Relaxed structures from a DFT study of Al at the coincidence interface of Mo(110) with N-terminated WC-type TaN(0001)

They can include metastable forms and reference structures, such as a clean host or a free molecule. Learned potentials proposed many of the starting structures, and made any amorphous part.

A slab (AlMo88N56Ta42), relaxed in r2SCAN with the first 43 atoms held:
187
Lattice="0 7.7175 0 -13.6428 0 0 0 0 34.03" pbc="T T F"
Ta -7.311 0.34 13.397
Ta -13.247 1.516 13.412
Ta -2.503 2.002 13.376
Ta -5.38 2.527 13.371
Ta -8.296 3.112 13.43
Ta -0.578 4.255 13.393
Ta -3.467 4.739 13.373
Ta -6.343 5.292 13.394
Ta -12.262 6.477 13.447
Ta -1.54 6.986 13.381
Ta -4.421 7.488 13.366
Ta -10.272 0.92 13.471
Ta -11.268 3.704 13.487
Ta -9.288 5.874 13.455
N -6.949 1.996 14.668
N -7.91 4.771 14.691
N -5.987 6.945 14.685
N -8.869 7.511 14.684
N -12.034 0.483 14.808
N -1.248 0.929 14.797
N -4.09 1.382 14.767
N -9.873 2.564 14.752
N -13.005 3.226 14.801
N -2.207 3.646 14.785
N -5.044 4.138 14.751
N -0.305 5.943 14.792
N -3.147 6.373 14.777
N -10.993 5.407 14.867
Mo -2.553 1.939 16.229
Mo -5.4 2.187 16.242
Mo -0.736 4.326 16.245
Mo -3.5 4.634 16.224
Mo -1.613 6.983 16.233
Mo -4.436 7.294 16.222
Mo -13.432 1.659 16.27
Mo -9.119 4.539 16.331
Mo -6.352 4.677 16.347
Mo -12.505 6.724 16.314
Mo -10.798 1.793 16.408
Mo -8.129 2.03 16.39
Mo -9.86 7.12 16.394
Mo -7.203 7.239 16.376
Mo -11.783 4.179 16.456
N -1.13 0.95 6.517
N -4.054 1.507 6.498
N -6.981 2.057 6.526
N -12.825 3.148 6.547
N -2.104 3.709 6.507
N -5.03 4.264 6.503
N -7.956 4.81 6.543
N -0.156 5.908 6.531
N -3.078 6.466 6.499
N -6.006 7.019 6.512
N -11.852 0.389 6.557
N -9.903 2.596 6.564
N -10.878 5.35 6.565
N -8.93 7.561 6.554
Ta -2.456 2.038 7.529
Ta -5.387 2.59 7.528
Ta -3.432 4.795 7.524
Ta -6.365 5.345 7.542
Ta -1.482 6.996 7.541
Ta -4.409 7.552 7.521
Ta -7.343 0.38 7.556
Ta -10.27 0.921 7.597
Ta -13.18 1.476 7.572
Ta -8.321 3.134 7.576
Ta -11.241 3.676 7.6
Ta -0.509 4.236 7.557
Ta -9.296 5.886 7.591
Ta -12.211 6.433 7.588
N -1.173 0.915 9.124
N -4.11 1.458 9.104
N -7.05 2.009 9.132
N -2.151 3.668 9.113
N -5.091 4.213 9.109
N -8.026 4.767 9.15
N -0.197 5.879 9.139
N -3.129 6.421 9.106
N -6.071 6.968 9.118
N -11.9 0.367 9.166
N -9.968 2.568 9.173
N -12.867 3.125 9.156
N -10.934 5.325 9.175
N -8.999 7.525 9.162
Ta -7.361 0.352 10.521
Ta -13.203 1.473 10.536
Ta -2.483 2.011 10.494
Ta -5.409 2.554 10.493
Ta -8.336 3.112 10.542
Ta -0.533 4.226 10.519
Ta -3.458 4.762 10.489
Ta -6.385 5.311 10.509
Ta -1.508 6.977 10.504
Ta -4.433 7.515 10.487
Ta -10.284 0.916 10.566
Ta -11.256 3.676 10.572
Ta -9.31 5.872 10.559
Ta -12.229 6.434 10.555
N -4.101 1.441 11.929
N -2.164 3.663 11.944
N -5.073 4.196 11.937
N -3.132 6.407 11.932
N -6.044 6.954 11.939
N -11.914 0.385 12.007
N -1.191 0.92 11.955
N -7.022 2.002 11.95
N -9.959 2.572 12.016
N -12.885 3.145 11.994
N -8.001 4.765 11.974
N -10.94 5.336 12.027
N -0.218 5.893 11.973
N -8.981 7.523 11.99
Mo -0.848 0.588 18.504
Mo -6.306 0.714 18.497
Mo -3.577 0.694 18.472
Mo -1.766 3.205 18.494
Mo -7.241 3.285 18.495
Mo -4.483 3.283 18.485
Mo -13.585 5.708 18.541
Mo -8.164 5.831 18.527
Mo -2.666 5.811 18.477
Mo -5.399 5.859 18.478
Mo -11.802 0.555 18.596
Mo -9.063 0.663 18.603
Mo -12.71 3.117 18.622
Mo -9.972 3.197 18.626
Mo -10.878 5.732 18.612
Mo -5.415 1.99 20.738
Mo -2.692 1.953 20.739
Mo -3.605 4.546 20.735
Mo -4.501 7.123 20.735
Mo -1.783 7.094 20.734
Mo -13.613 1.931 20.775
Mo -10.863 1.921 20.819
Mo -8.123 1.953 20.794
Mo -11.79 4.495 20.814
Mo -9.034 4.506 20.793
Mo -0.89 4.516 20.766
Mo -6.32 4.553 20.754
Mo -12.703 7.069 20.784
Mo -9.95 7.07 20.8
Mo -7.224 7.105 20.766
Mo -11.787 0.648 23.006
Mo -9.037 0.668 23.021
Mo -6.316 0.662 22.986
Mo -3.604 0.659 22.957
Mo -0.892 0.655 22.993
Mo -12.704 3.224 23
Mo -9.956 3.229 23.021
Mo -7.228 3.241 23.012
Mo -4.51 3.237 22.956
Mo -1.792 3.23 22.975
Mo -13.621 5.797 22.99
Mo -10.868 5.799 23.01
Mo -8.132 5.804 23.023
Mo -5.43 5.805 22.99
Mo -2.703 5.807 22.98
Mo -13.608 1.94 25.227
Mo -8.138 1.945 25.245
Mo -5.433 1.95 25.189
Mo -2.718 1.969 25.238
Mo -11.788 4.522 25.23
Mo -3.595 4.539 25.19
Mo -0.871 4.513 25.231
Mo -12.706 7.088 25.23
Mo -9.962 7.09 25.243
Mo -7.233 7.097 25.232
Mo -4.51 7.1 25.22
Mo -1.788 7.087 25.224
Mo -10.877 1.948 25.252
Mo -9.024 4.498 25.262
Mo -6.296 4.497 25.285
Mo -9.049 0.597 27.313
Mo -6.253 0.708 27.329
Mo -3.575 0.667 27.334
Mo -10.022 3.225 27.329
Mo -10.897 5.778 27.347
Mo -8.129 5.871 27.328
Mo -5.444 5.97 27.319
Mo -11.819 0.642 27.356
Mo -0.878 0.649 27.351
Mo -12.678 3.218 27.364
Mo -1.752 3.196 27.35
Al -4.516 3.263 27.426
Mo -13.622 5.781 27.354
Mo -2.717 5.764 27.35

A slab (AlMo88N56Ta42), relaxed in r2SCAN with the first 43 atoms held:
187
Lattice="0 7.7175 0 -13.6428 0 0 0 0 34.03" pbc="T T F"
Ta -7.311 0.34 13.397
Ta -13.247 1.516 13.412
Ta -2.503 2.002 13.376
Ta -5.38 2.527 13.371
Ta -8.296 3.112 13.43
Ta -0.578 4.255 13.393
Ta -3.467 4.739 13.373
Ta -6.343 5.292 13.394
Ta -12.262 6.477 13.447
Ta -1.54 6.986 13.381
Ta -4.421 7.488 13.366
Ta -10.272 0.92 13.471
Ta -11.268 3.704 13.487
Ta -9.288 5.874 13.455
N -6.949 1.996 14.668
N -7.91 4.771 14.691
N -5.987 6.945 14.685
N -8.869 7.511 14.684
N -12.034 0.483 14.808
N -1.248 0.929 14.797
N -4.09 1.382 14.767
N -9.873 2.564 14.752
N -13.005 3.226 14.801
N -2.207 3.646 14.785
N -5.044 4.138 14.751
N -0.305 5.943 14.792
N -3.147 6.373 14.777
N -10.993 5.407 14.867
Mo -2.553 1.939 16.229
Mo -5.4 2.187 16.242
Mo -0.736 4.326 16.245
Mo -3.5 4.634 16.224
Mo -1.613 6.983 16.233
Mo -4.436 7.294 16.222
Mo -13.432 1.659 16.27
Mo -9.119 4.539 16.331
Mo -6.352 4.677 16.347
Mo -12.505 6.724 16.314
Mo -10.798 1.793 16.408
Mo -8.129 2.03 16.39
Mo -9.86 7.12 16.394
Mo -7.203 7.239 16.376
Mo -11.783 4.179 16.456
N -1.128 0.951 6.516
N -4.053 1.508 6.497
N -6.98 2.058 6.525
N -12.824 3.149 6.546
N -2.102 3.71 6.506
N -5.028 4.265 6.503
N -7.954 4.811 6.542
N -0.155 5.909 6.531
N -3.077 6.468 6.499
N -6.004 7.021 6.511
N -11.851 0.39 6.556
N -9.902 2.598 6.564
N -10.876 5.351 6.565
N -8.929 7.563 6.554
Ta -2.456 2.038 7.529
Ta -5.387 2.591 7.527
Ta -3.432 4.796 7.523
Ta -6.364 5.345 7.541
Ta -1.481 6.997 7.54
Ta -4.409 7.552 7.521
Ta -7.343 0.381 7.556
Ta -10.27 0.921 7.597
Ta -13.18 1.476 7.571
Ta -8.32 3.134 7.576
Ta -11.24 3.677 7.599
Ta -0.508 4.237 7.556
Ta -9.296 5.886 7.59
Ta -12.21 6.434 7.587
N -1.174 0.915 9.124
N -4.11 1.458 9.103
N -7.051 2.009 9.132
N -2.151 3.668 9.113
N -5.091 4.213 9.109
N -8.026 4.767 9.149
N -0.198 5.879 9.139
N -3.13 6.421 9.105
N -6.072 6.968 9.118
N -11.9 0.367 9.166
N -9.968 2.568 9.173
N -12.867 3.125 9.156
N -10.934 5.325 9.175
N -8.999 7.525 9.162
Ta -7.361 0.352 10.521
Ta -13.203 1.473 10.535
Ta -2.483 2.011 10.493
Ta -5.409 2.554 10.493
Ta -8.336 3.112 10.542
Ta -0.534 4.226 10.519
Ta -3.458 4.762 10.489
Ta -6.385 5.311 10.508
Ta -1.508 6.977 10.503
Ta -4.433 7.515 10.486
Ta -10.284 0.916 10.566
Ta -11.256 3.676 10.572
Ta -9.31 5.872 10.558
Ta -12.229 6.434 10.555
N -4.101 1.441 11.929
N -2.164 3.663 11.944
N -5.073 4.197 11.937
N -3.132 6.407 11.932
N -6.044 6.954 11.938
N -11.914 0.385 12.007
N -1.191 0.92 11.956
N -7.022 2.002 11.95
N -9.959 2.572 12.016
N -12.885 3.145 11.994
N -8.001 4.765 11.974
N -10.94 5.336 12.027
N -0.218 5.894 11.973
N -8.981 7.523 11.99
Mo -0.848 0.586 18.503
Mo -6.307 0.713 18.498
Mo -3.577 0.689 18.474
Mo -1.765 3.201 18.491
Mo -7.24 3.282 18.496
Mo -4.484 3.282 18.484
Mo -13.585 5.705 18.543
Mo -8.165 5.828 18.529
Mo -2.665 5.806 18.477
Mo -5.401 5.859 18.477
Mo -11.8 0.555 18.598
Mo -9.063 0.66 18.606
Mo -12.707 3.115 18.619
Mo -9.971 3.196 18.627
Mo -10.879 5.731 18.61
Mo -5.418 1.986 20.741
Mo -2.693 1.952 20.738
Mo -3.603 4.546 20.724
Mo -4.501 7.124 20.73
Mo -1.785 7.087 20.737
Mo -13.614 1.928 20.775
Mo -10.864 1.917 20.819
Mo -8.125 1.95 20.795
Mo -11.785 4.494 20.815
Mo -9.035 4.501 20.789
Mo -0.886 4.512 20.761
Mo -6.322 4.551 20.76
Mo -12.702 7.065 20.784
Mo -9.946 7.07 20.804
Mo -7.218 7.106 20.775
Mo -11.786 0.65 23.008
Mo -0.884 0.649 22.977
Mo -9.036 0.669 23.027
Mo -6.316 0.66 22.985
Mo -3.609 0.652 22.956
Mo -12.706 3.22 22.997
Mo -9.946 3.226 23.033
Mo -7.235 3.236 23.018
Mo -4.512 3.231 22.97
Mo -1.796 3.222 22.971
Mo -13.615 5.793 22.984
Mo -10.867 5.793 23.011
Mo -8.14 5.804 23.019
Mo -5.425 5.791 22.991
Mo -2.707 5.803 22.979
Mo -13.611 1.942 25.231
Mo -2.69 1.927 25.201
Mo -10.88 1.956 25.24
Mo -5.41 1.968 25.192
Mo -11.785 4.521 25.224
Mo -3.592 4.504 25.211
Mo -0.88 4.508 25.223
Mo -12.707 7.085 25.228
Mo -9.975 7.1 25.244
Mo -7.241 7.084 25.215
Mo -4.533 7.088 25.245
Mo -1.783 7.082 25.208
Mo -8.105 1.938 25.306
Mo -9.021 4.506 25.277
Mo -6.319 4.502 25.252
Mo -9.17 0.617 27.301
Mo -3.55 0.629 27.337
Mo -4.458 3.19 27.316
Mo -1.843 3.231 27.349
Mo -5.331 5.789 27.299
Mo -2.673 5.799 27.349
Mo -8.093 5.922 27.312
Mo -11.833 0.611 27.363
Al -6.329 0.677 27.431
Mo -0.89 0.669 27.361
Mo -12.664 3.209 27.361
Mo -10.063 3.253 27.351
Mo -13.613 5.782 27.351
Mo -10.901 5.772 27.354

A slab (AlMo88N56Ta42), relaxed in r2SCAN with the first 43 atoms held:
187
Lattice="0 7.7175 0 -13.6428 0 0 0 0 34.03" pbc="T T F"
Ta -7.311 0.34 13.397
Ta -13.247 1.516 13.412
Ta -2.503 2.002 13.376
Ta -5.38 2.527 13.371
Ta -8.296 3.112 13.43
Ta -0.578 4.255 13.393
Ta -3.467 4.739 13.373
Ta -6.343 5.292 13.394
Ta -12.262 6.477 13.447
Ta -1.54 6.986 13.381
Ta -4.421 7.488 13.366
Ta -10.272 0.92 13.471
Ta -11.268 3.704 13.487
Ta -9.288 5.874 13.455
N -6.949 1.996 14.668
N -7.91 4.771 14.691
N -5.987 6.945 14.685
N -8.869 7.511 14.684
N -12.034 0.483 14.808
N -1.248 0.929 14.797
N -4.09 1.382 14.767
N -9.873 2.564 14.752
N -13.005 3.226 14.801
N -2.207 3.646 14.785
N -5.044 4.138 14.751
N -0.305 5.943 14.792
N -3.147 6.373 14.777
N -10.993 5.407 14.867
Mo -2.553 1.939 16.229
Mo -5.4 2.187 16.242
Mo -0.736 4.326 16.245
Mo -3.5 4.634 16.224
Mo -1.613 6.983 16.233
Mo -4.436 7.294 16.222
Mo -13.432 1.659 16.27
Mo -9.119 4.539 16.331
Mo -6.352 4.677 16.347
Mo -12.505 6.724 16.314
Mo -10.798 1.793 16.408
Mo -8.129 2.03 16.39
Mo -9.86 7.12 16.394
Mo -7.203 7.239 16.376
Mo -11.783 4.179 16.456
N -1.131 0.95 6.517
N -4.056 1.506 6.498
N -6.983 2.056 6.526
N -12.826 3.148 6.547
N -2.105 3.709 6.507
N -5.031 4.263 6.503
N -7.957 4.809 6.543
N -0.158 5.908 6.531
N -3.08 6.466 6.5
N -6.008 7.019 6.512
N -11.853 0.388 6.557
N -9.905 2.596 6.564
N -10.879 5.349 6.565
N -8.932 7.561 6.554
Ta -2.457 2.037 7.53
Ta -5.388 2.59 7.528
Ta -3.433 4.795 7.524
Ta -6.365 5.345 7.542
Ta -1.482 6.996 7.541
Ta -4.41 7.552 7.522
Ta -7.344 0.38 7.556
Ta -10.271 0.921 7.597
Ta -13.181 1.476 7.572
Ta -8.321 3.133 7.576
Ta -11.241 3.676 7.599
Ta -0.509 4.236 7.557
Ta -9.297 5.885 7.591
Ta -12.211 6.433 7.587
N -1.173 0.915 9.124
N -4.109 1.458 9.104
N -7.05 2.01 9.132
N -2.151 3.668 9.113
N -5.091 4.213 9.109
N -8.026 4.768 9.15
N -0.197 5.879 9.139
N -3.129 6.421 9.106
N -6.071 6.968 9.118
N -11.9 0.367 9.166
N -9.968 2.568 9.173
N -12.867 3.125 9.156
N -10.934 5.325 9.175
N -8.999 7.526 9.162
Ta -7.361 0.352 10.521
Ta -13.203 1.473 10.536
Ta -2.483 2.011 10.494
Ta -5.409 2.554 10.493
Ta -8.336 3.112 10.542
Ta -0.534 4.226 10.519
Ta -3.458 4.762 10.489
Ta -6.385 5.311 10.509
Ta -1.508 6.977 10.504
Ta -4.433 7.515 10.487
Ta -10.284 0.916 10.566
Ta -11.256 3.676 10.572
Ta -9.31 5.872 10.559
Ta -12.229 6.434 10.555
N -4.101 1.441 11.929
N -2.164 3.663 11.944
N -5.073 4.196 11.937
N -3.132 6.407 11.932
N -6.044 6.954 11.939
N -11.914 0.385 12.007
N -1.191 0.92 11.956
N -7.022 2.002 11.95
N -9.959 2.572 12.016
N -12.885 3.145 11.994
N -8.001 4.765 11.974
N -10.94 5.336 12.027
N -0.218 5.893 11.973
N -8.982 7.523 11.99
Mo -0.846 0.589 18.503
Mo -6.304 0.714 18.495
Mo -3.574 0.689 18.478
Mo -1.763 3.205 18.492
Mo -7.24 3.283 18.491
Mo -4.48 3.28 18.487
Mo -13.585 5.709 18.541
Mo -8.161 5.83 18.528
Mo -2.661 5.809 18.476
Mo -5.397 5.858 18.478
Mo -11.799 0.555 18.594
Mo -9.058 0.664 18.606
Mo -12.704 3.121 18.619
Mo -9.969 3.196 18.628
Mo -10.874 5.733 18.611
Mo -5.415 1.988 20.741
Mo -2.685 1.955 20.735
Mo -3.599 4.542 20.721
Mo -4.497 7.124 20.727
Mo -1.781 7.088 20.741
Mo -13.612 1.925 20.773
Mo -10.866 1.926 20.815
Mo -8.112 1.941 20.798
Mo -11.792 4.492 20.809
Mo -9.03 4.505 20.799
Mo -6.314 4.55 20.755
Mo -0.889 4.518 20.768
Mo -12.698 7.068 20.786
Mo -9.95 7.069 20.802
Mo -7.213 7.106 20.769
Mo -3.593 0.672 22.936
Mo -6.295 0.641 23.011
Mo -11.789 0.652 23.01
Mo -9.043 0.675 22.998
Mo -0.871 0.666 22.976
Mo -12.697 3.235 23.004
Mo -9.957 3.23 23.013
Mo -7.204 3.249 23.017
Mo -4.501 3.226 22.961
Mo -1.783 3.234 22.964
Mo -13.613 5.802 22.993
Mo -10.864 5.808 23.018
Mo -8.137 5.808 23.004
Mo -5.423 5.775 22.964
Mo -2.708 5.822 22.984
Mo -8.147 1.945 25.192
Mo -2.702 1.946 25.188
Mo -13.609 1.961 25.249
Mo -11.782 4.531 25.245
Mo -6.296 4.514 25.247
Mo -3.595 4.49 25.188
Mo -0.871 4.524 25.226
Mo -12.708 7.095 25.248
Mo -9.958 7.092 25.221
Mo -7.246 7.058 25.203
Al -4.504 7.06 25.156
Mo -1.788 7.116 25.228
Mo -10.869 1.929 25.261
Mo -5.446 1.93 25.256
Mo -9.024 4.484 25.258
Mo -2.77 5.919 27.222
Mo -9.96 3.193 27.328
Mo -4.339 3.325 27.344
Mo -10.845 5.812 27.344
Mo -8.227 5.777 27.313
Mo -11.776 0.631 27.361
Mo -8.968 0.629 27.358
Mo -0.884 0.729 27.36
Mo -3.615 0.801 27.361
Mo -12.669 3.266 27.363
Mo -1.792 3.27 27.365
Mo -0.003 5.79 27.352
Mo -5.865 7.342 27.443
Mo -6.728 1.896 27.542

A slab (AlMo88N56Ta42), relaxed in r2SCAN with the first 43 atoms held:
187
Lattice="0 7.7175 0 -13.6428 0 0 0 0 34.03" pbc="T T F"
Ta -7.311 0.34 13.397
Ta -13.247 1.516 13.412
Ta -2.503 2.002 13.376
Ta -5.38 2.527 13.371
Ta -8.296 3.112 13.43
Ta -0.578 4.255 13.393
Ta -3.467 4.739 13.373
Ta -6.343 5.292 13.394
Ta -12.262 6.477 13.447
Ta -1.54 6.986 13.381
Ta -4.421 7.488 13.366
Ta -10.272 0.92 13.471
Ta -11.268 3.704 13.487
Ta -9.288 5.874 13.455
N -6.949 1.996 14.668
N -7.91 4.771 14.691
N -5.987 6.945 14.685
N -8.869 7.511 14.684
N -12.034 0.483 14.808
N -1.248 0.929 14.797
N -4.09 1.382 14.767
N -9.873 2.564 14.752
N -13.005 3.226 14.801
N -2.207 3.646 14.785
N -5.044 4.138 14.751
N -0.305 5.943 14.792
N -3.147 6.373 14.777
N -10.993 5.407 14.867
Mo -2.553 1.939 16.229
Mo -5.4 2.187 16.242
Mo -0.736 4.326 16.245
Mo -3.5 4.634 16.224
Mo -1.613 6.983 16.233
Mo -4.436 7.294 16.222
Mo -13.432 1.659 16.27
Mo -9.119 4.539 16.331
Mo -6.352 4.677 16.347
Mo -12.505 6.724 16.314
Mo -10.798 1.793 16.408
Mo -8.129 2.03 16.39
Mo -9.86 7.12 16.394
Mo -7.203 7.239 16.376
Mo -11.783 4.179 16.456
N -1.129 0.949 6.517
N -4.053 1.506 6.498
N -6.98 2.056 6.526
N -12.824 3.147 6.547
N -2.103 3.708 6.506
N -5.029 4.263 6.503
N -7.954 4.809 6.542
N -0.155 5.907 6.531
N -3.077 6.466 6.499
N -6.005 7.019 6.512
N -11.851 0.388 6.557
N -9.903 2.596 6.564
N -10.877 5.349 6.565
N -8.929 7.561 6.554
Ta -2.456 2.037 7.529
Ta -5.387 2.59 7.528
Ta -3.432 4.795 7.524
Ta -6.365 5.344 7.542
Ta -1.482 6.996 7.541
Ta -4.409 7.551 7.521
Ta -7.343 0.38 7.556
Ta -10.27 0.921 7.597
Ta -13.18 1.476 7.572
Ta -8.321 3.133 7.576
Ta -11.241 3.676 7.599
Ta -0.509 4.236 7.557
Ta -9.296 5.885 7.591
Ta -12.211 6.433 7.587
N -1.174 0.915 9.124
N -4.11 1.458 9.104
N -7.051 2.009 9.132
N -2.151 3.668 9.113
N -5.091 4.213 9.109
N -8.026 4.767 9.15
N -0.198 5.879 9.139
N -3.13 6.421 9.105
N -6.072 6.968 9.118
N -11.9 0.367 9.166
N -9.968 2.568 9.173
N -12.867 3.125 9.156
N -10.934 5.325 9.175
N -8.999 7.525 9.162
Ta -7.361 0.352 10.521
Ta -13.203 1.473 10.536
Ta -2.483 2.011 10.493
Ta -5.409 2.554 10.493
Ta -8.336 3.112 10.542
Ta -0.534 4.226 10.519
Ta -3.458 4.762 10.489
Ta -6.385 5.311 10.509
Ta -1.508 6.977 10.504
Ta -4.433 7.515 10.487
Ta -10.284 0.916 10.566
Ta -11.256 3.676 10.572
Ta -9.31 5.872 10.559
Ta -12.229 6.434 10.555
N -4.101 1.441 11.929
N -2.164 3.663 11.944
N -5.073 4.196 11.937
N -3.132 6.407 11.933
N -6.044 6.954 11.939
N -11.914 0.385 12.007
N -1.191 0.92 11.956
N -7.022 2.002 11.95
N -9.959 2.572 12.016
N -12.885 3.145 11.994
N -8.001 4.765 11.974
N -10.94 5.336 12.027
N -0.217 5.893 11.973
N -8.982 7.523 11.99
Mo -0.845 0.591 18.5
Mo -6.303 0.715 18.496
Mo -3.574 0.69 18.473
Mo -1.766 3.203 18.495
Mo -7.239 3.286 18.492
Mo -4.482 3.282 18.482
Mo -13.588 5.708 18.544
Mo -8.163 5.831 18.525
Mo -2.663 5.809 18.479
Mo -5.398 5.858 18.476
Mo -11.798 0.553 18.594
Mo -9.059 0.665 18.606
Mo -12.706 3.116 18.621
Mo -9.971 3.198 18.626
Mo -10.878 5.732 18.613
Mo -5.416 1.984 20.737
Mo -2.684 1.958 20.736
Mo -3.597 4.546 20.731
Mo -4.499 7.127 20.734
Mo -1.785 7.094 20.749
Mo -13.61 1.932 20.771
Mo -10.866 1.926 20.817
Mo -8.122 1.945 20.789
Mo -11.792 4.495 20.811
Mo -9.032 4.504 20.795
Mo -0.877 4.517 20.76
Mo -6.311 4.553 20.761
Mo -12.701 7.072 20.789
Mo -9.948 7.069 20.802
Mo -7.213 7.104 20.766
Mo -2.686 5.805 22.946
Mo -11.792 0.654 23.009
Mo -9.043 0.664 22.997
Mo -6.309 0.659 22.989
Mo -3.605 0.658 22.966
Mo -0.878 0.658 22.99
Mo -12.706 3.227 23.018
Mo -9.957 3.233 23.008
Mo -4.502 3.228 22.966
Mo -1.787 3.228 22.975
Mo -7.211 3.252 23.011
Mo -13.611 5.8 22.996
Mo -10.865 5.801 23.015
Mo -8.129 5.814 23.014
Mo -5.419 5.802 22.979
Mo -8.151 1.929 25.179
Mo -5.45 1.951 25.229
Mo -2.691 1.983 25.198
Mo -11.78 4.516 25.243
Mo -3.611 4.538 25.173
Mo -0.892 4.553 25.249
Mo -12.694 7.09 25.247
Mo -9.964 7.078 25.228
Mo -7.207 7.069 25.215
Mo -4.458 7.085 25.193
Mo -1.78 7.136 25.209
Mo -13.611 1.949 25.26
Mo -10.866 1.924 25.255
Mo -9.024 4.492 25.254
Mo -6.318 4.509 25.264
Mo -8.972 0.616 27.335
Mo -3.694 0.89 27.335
Mo -9.966 3.196 27.332
Mo -1.8 3.303 27.335
Mo -4.358 3.409 27.327
Mo -8.187 5.75 27.301
Mo -11.784 0.64 27.367
Mo -0.91 0.626 27.359
Mo -12.666 3.217 27.355
Mo -13.594 5.766 27.351
Mo -10.851 5.794 27.352
Mo -6.737 1.894 27.508
Al -2.808 5.953 27.484
Mo -5.851 7.279 27.502
